Simulation summary

When an ordered monolayer of the aminosilane C14H16F17NSi (O-H* + R-SiMe2(NMe2) → O-SiMe2R* + HNMe2, R = 1H,1H,2H,2H-perfluorodecyl) on 4H-polytype SiC(0001) with every topmost Si atom bearing one OH (surface density 3.05 molecules per nm², 1 in each cell) is calculated with optB88-vdW on rev-vdW-DF2 geometries (remark: not checked against measurements; on the hexagonally stacked one of this polytype's two terraces; the reference surface relaxed to a lower form), the reaction energy per molecule (from the uncoated surface and the gas, negative if favourable) is -1.32 eV.

When an ordered monolayer of the phosphonic acid C12H24F3O3P (R-PO(OH)2 → RPO3H* + H*, R = 12,12,12-trifluorododecyl, H* on a surface anion) on bare w-ZnO(10-10) (surface density 2.98 molecules per nm², 1 in each cell) is calculated with r2SCAN+rVV10 on rev-vdW-DF2 geometries (remark: not checked against measurements), the reaction energy per molecule (from the uncoated surface and the gas, negative if favourable) is -4.40 eV.

When an ordered monolayer of the carboxylic acid C12H24O2 (R-COOH → RCOO* + ½ H2, R = undecyl) on bare Ir(111) (5.24 molecules per nm², 1 per cell) is calculated with r2SCAN+rVV10 on rev-vdW-DF2 geometries (remark: not checked against measurements; a thicker slab probably binds a little more strongly), the reaction energy per molecule (from the uncoated surface and the gas, negative if favourable) is -1.71 eV.

When an ordered monolayer of the carboxylic acid C12H25NO2 (R-COOH → RCOO* + ½ H2, R = 11-aminoundecyl) on clean cobalt (0001) surface (surface density 3.81 molecules per nm², 1 in each cell) is calculated with r2SCAN+rVV10 on rev-vdW-DF2 geometries (remark: not checked against measurements), the reaction energy per molecule (from the uncoated surface and the gas, negative if favourable) is -2.05 eV and the work function of the uncoated surface is 5.12 eV.

When an ordered monolayer of the phosphonic acid C4H11O3P (R-PO(OH)2 → RPO3H* + H*, R = butyl, H* on a surface anion) on clean AlN(10-10) (surface density 2.59 molecules per nm², 2 in each cell) is calculated with r2SCAN+rVV10 on rev-vdW-DF2 geometries (remark: not checked against measurements; protons moved, so the layer isn't quite the equation's product), the reaction energy per molecule (from the uncoated surface and the gas, negative if favourable) is -7.15 eV.

When an ordered monolayer of the phosphonic acid C7H9O3P (R-PO(OH)2 → RPO3H* + ½ H2, R = benzyl) on clean tantalum (110) surface (surface density 4.35 molecules per nm², 2 in each cell) is calculated with BEEF-vdW on rev-vdW-DF2 geometries (remark: not checked against measurements), the reaction energy per molecule (from the uncoated surface and the gas, negative if favourable) is -2.82 eV and the work function of the uncoated surface is 5.00 eV.

When an ordered monolayer of the sulfonic acid C10H5F17O3S (R-SO3H → RSO3* + H*, R = 1H,1H,2H,2H-perfluorodecyl, H* on a surface anion) on bare m-ZrO₂(001) surface (surface density 1.86 molecules per nm², 1 in each cell) is calculated with rev-vdW-DF2 (remark: not checked against measurements; the surface may rebuild to a lower form; includes a rearrangement of the surface), the reaction energy per molecule (from the uncoated surface and the gas, negative if favourable) is -3.53 eV and the reaction energy per area (from the uncoated surface and the gas, negative if favourable) is -6.6 eV/nm².

When an ordered monolayer of the phosphonic acid C11H23O3P (R-PO(OH)2 → RPO3H* + ½ H2, R = undec-10-enyl) on clean RuAl(110) (surface density 3.99 molecules per nm², 1 in each cell) is calculated with r2SCAN+rVV10 on rev-vdW-DF2 geometries (remark: not checked against measurements; r2SCAN+rVV10's magnetism here may be an artefact), the reaction energy per molecule (from the uncoated surface and the gas, negative if favourable) is -2.86 eV and the work function of the uncoated surface is 4.80 eV.

When an ordered monolayer of the thiol C11H24OS (R-SH → RS* + ½ H2, R = 11-hydroxyundecyl) on clean platinum (111) surface (surface density 3.75 molecules per nm², 1 in each cell) is calculated with r2SCAN+rVV10 on rev-vdW-DF2 geometries (remark: not checked against measurements), the reaction energy per molecule (from the uncoated surface and the gas, negative if favourable) is -2.74 eV and the work function of the uncoated surface is 5.83 eV.

When an ordered monolayer of the phosphonic acid C12H24F3O3P (R-PO(OH)2 → RPO3H* + H*, R = 12,12,12-trifluorododecyl, H* on a surface anion) on clean GaN(10-10) (surface density 2.43 molecules per nm², 2 in each cell) is calculated with rev-vdW-DF2 (remark: not checked against measurements; protons moved, so the layer isn't quite the equation's product), the reaction energy per molecule (from the uncoated surface and the gas, negative if favourable) is -5.98 eV and the reaction energy per area (from the uncoated surface and the gas, negative if favourable) is -14.5 eV/nm².

We ran BEEF-vdW on rev-vdW-DF2 geometries on an ordered monolayer of the thiol C6HF5S (R-SH → RS* + H*, R = pentafluorophenyl, H* on a surface anion) on uncovered (110) surface of TiO₂ with the rutile structure (surface density 2.61 molecules per nm², 1 in each cell) (remark: not checked against measurements; sensitive to the slab's thickness) and found that its reaction energy per molecule (from the uncoated surface and the gas, negative if favourable) is -0.71 eV.

We ran BEEF-vdW on rev-vdW-DF2 geometries on an ordered monolayer of the carboxylic acid C7H6O2 (R-COOH → RCOO* + H*, R = phenyl, H* on a surface anion) on bare tetragonal SrTiO3(001), TiO2-ended (surface density 2.2 molecules per nm², 2 in each cell) (remark: not checked against measurements) and found that its reaction energy per molecule (from the uncoated surface and the gas, negative if favourable) is -2.12 eV.

When an ordered monolayer of the thiol C18H38S (R-SH → RS* + H*, R = octadecyl, H* on a surface anion) on clean h-La₂O₃(0001) surface (surface density 3.74 molecules per nm², 2 in each cell) is calculated with r2SCAN+rVV10 on rev-vdW-DF2 geometries (remark: not checked against measurements; includes a rearrangement of the surface), the reaction energy per molecule (from the uncoated surface and the gas, negative if favourable) is -2.94 eV.

We ran optB88-vdW on rev-vdW-DF2 geometries on an ordered monolayer of the phosphonic acid C6H2F5O3P (R-PO(OH)2 → RPO3H* + ½ H2, R = pentafluorophenyl) on clean ruthenium (0001) surface (surface density 2.65 molecules per nm², 1 in each cell) (remark: not checked against measurements) and found that its reaction energy per molecule (from the uncoated surface and the gas, negative if favourable) is -2.50 eV.

We ran optB88-vdW on rev-vdW-DF2 geometries on an ordered monolayer of the phosphonic acid C12H27O3P (R-PO(OH)2 → RPO3H* + ½ H2, R = dodecyl) on bare tetragonal W2N(001), of the β-Mo2N type (3.64 molecules per nm², 2 per cell) (remark: not checked against measurements; the uncoated surface has a lower, rebuilt form) and found that its reaction energy per molecule (from the uncoated surface and the gas, negative if favourable) is -4.87 eV.

We ran optB88-vdW on rev-vdW-DF2 geometries on an ordered monolayer of the carboxylic acid C5H10O2 (R-COOH → RCOO* + ½ H2, R = butyl) on bare CoSi2(111), ending in a Si-Co-Si trilayer (surface density 4.1 molecules per nm², 2 in each cell) (remark: not checked against measurements) and found that its reaction energy per molecule (from the uncoated surface and the gas, negative if favourable) is -1.64 eV.

When an ordered monolayer of the carboxylic acid C11H5F17O2 (R-COOH → RCOO* + ½ H2, R = 1H,1H,2H,2H-perfluorodecyl) on bare Pd(111) (3.81 molecules per nm², 1 per cell) is calculated with optB88-vdW on rev-vdW-DF2 geometries (remark: not checked against measurements; r2SCAN+rVV10's magnetism here may be an artefact), the reaction energy per molecule (from the uncoated surface and the gas, negative if favourable) is -1.48 eV.

When an ordered monolayer of the phosphonic acid C11H26NO3P (R-PO(OH)2 → RPO3H* + ½ H2, R = 11-aminoundecyl) on clean aluminum (111) surface (surface density 4.84 molecules per nm², 1 in each cell) is calculated with optB88-vdW on rev-vdW-DF2 geometries (remark: not checked against measurements; a thicker slab binds a little more weakly), the reaction energy per molecule (from the uncoated surface and the gas, negative if favourable) is -3.95 eV.

When an ordered monolayer of the thiol C12H23F3S (R-SH → RS* + ½ H2, R = 12,12,12-trifluorododecyl) on clean TiN(100) (surface density 4.48 molecules per nm², 2 in each cell) is calculated with optB88-vdW on rev-vdW-DF2 geometries (remark: not checked against measurements), the reaction energy per molecule (from the uncoated surface and the gas, negative if favourable) is -2.66 eV.

We ran optB88-vdW on rev-vdW-DF2 geometries on an ordered monolayer of the phosphonic acid C6H2F5O3P (R-PO(OH)2 → RPO3H* + ½ H2, R = pentafluorophenyl) on clean tungsten (110) surface (surface density 2.83 molecules per nm², 1 in each cell) (remark: not checked against measurements) and found that its reaction energy per molecule (from the uncoated surface and the gas, negative if favourable) is -3.06 eV.

When an ordered monolayer of the amine C8H19N (R-NH2 → RNH2*, R = octyl) on bare WC(0001), ending in W (surface density 4.55 molecules per nm², 1 in each cell) is calculated with rev-vdW-DF2 (remark: not checked against measurements), the reaction energy per molecule (from the uncoated surface and the gas, negative if favourable) is -1.73 eV, the reaction energy per area (from the uncoated surface and the gas, negative if favourable) is -7.9 eV/nm² and the work function of the uncoated surface is 5.12 eV.

When an ordered monolayer of the aminosilane C12H29NSi (O-H* + R-SiMe2(NMe2) → O-SiMe2R* + HNMe2, R = octyl) on Si(111), with one OH on each top Si atom (surface density 2.61 molecules per nm², 1 in each cell) is calculated with r2SCAN+rVV10 on rev-vdW-DF2 geometries (remark: not checked against measurements), the reaction energy per molecule (from the uncoated surface and the gas, negative if favourable) is -1.28 eV.

We ran r2SCAN+rVV10 on rev-vdW-DF2 geometries on an ordered monolayer of the phosphonic acid C8H19O3P (R-PO(OH)2 → RPO3H* + ½ H2, R = octyl) on clean copper (110) surface (surface density 3.72 molecules per nm², 1 in each cell) (remark: not checked against measurements; a thicker slab binds a little more weakly) and found that its reaction energy per molecule (from the uncoated surface and the gas, negative if favourable) is -2.93 eV.

When an ordered monolayer of the aminosilane C10H12F5NSi (O-H* + R-SiMe2(NMe2) → O-SiMe2R* + HNMe2, R = pentafluorophenyl) on α-quartz SiO2(0001) with 9.7 geminal silanols per nm² (2.44 molecules per nm², 2 per cell) is calculated with rev-vdW-DF2 (remark: not checked against measurements), the reaction energy per molecule (from the uncoated surface and the gas, negative if favourable) is -0.56 eV and the reaction energy per area (from the uncoated surface and the gas, negative if favourable) is -1.4 eV/nm².